[DFT-PBEsol] TiCrC₂ (R3̄m), -1.2% uniaxial strain along [0001]: mean transverse strain = 0.295 %
[rev-vdW-DF2] SnGeO2 (P4/nmm), +3% uniaxial strain along [110]: mean transverse strain = -0.407 %